clean Ge(100)-p(2×2) surface with asymmetric dimers, I atom (bonded to Hf) of intact adsorbed HfI4, adsorbed at an areal density of 0.78/nm² by r²SCAN ΔSCF on r²SCAN+rVV10 geometries (remark: not checked against measurements) => initial-state contribution to the I 3d5/2 core-level shift relative to I bonded to Hf in gas-phase HfI4 -0.04 eV